DFT results

We ran r2SCAN meta-GGA on a thin (100)-oriented layer of ordered PtGe0.5Si0.5 (film thickness ca. 8 Å, Miller indices {110} in the underlying tetragonal lattice, Sn substitution at the outermost Ge positions) and found that its electronic DOS in a window of about ±0.2 eV centered on the Fermi energy is 0.323 states/eV per atom.

When a (010) slab of ScCoSi [Pnma] (7.9 Å slab) is calculated with GGA-PBEsol, the electronic DOS in a window of about ±0.2 eV centered on the Fermi energy is 0.865 states/eV per atom.